Computed values

r2SCAN predicts that Zn10YCa (space group No. 47) has a shear modulus of 54 GPa and a Young's modulus of 133 GPa. r2SCAN predicts that RhMg2Ge (space group No. 194) has a shear modulus of 57 GPa and a Young's modulus of 143 GPa. r2SCAN predicts that Ga5Ba5Sb (space group No. 187) has a shear modulus of 22 GPa and a Young's modulus of 55 GPa. r²SCAN+rVV10 gives grumiplucite (HgBi2S4) (space group No. 12) a shear modulus of 15 GPa and a Young's modulus of 39 GPa. r²SCAN+rVV10 predicts that Y2OBr2 (space group No. 164) has a shear modulus of 24 GPa and a Young's modulus of 61 GPa. r2SCAN predicts that Pd5YP (space group No. 123) has a shear modulus of 47 GPa and a Young's modulus of 127 GPa. r²SCAN+U predicts that Ni7SrGe12O32 (space group No. 8) has a shear modulus of 62 GPa and a Young's modulus of 165 GPa. r2SCAN predicts that Al3Ir4Li (space group No. 139) has a shear modulus of 134 GPa and a Young's modulus of 335 GPa. r2SCAN predicts that Rh3Fe3Ge2 (space group No. 47) has a shear modulus of 63 GPa and a Young's modulus of 171 GPa. r2SCAN predicts that D022 Al3Nb (space group No. 139) has a shear modulus of 115 GPa and a Young's modulus of 270 GPa. r2SCAN gives Fe5Ge (space group P-3m1) a shear modulus of 46 GPa and a Young's modulus of 125 GPa. r2SCAN predicts that ordered Mg0.5Hg0.5S (space group No. 122) has a shear modulus of 18 GPa and a Young's modulus of 48 GPa.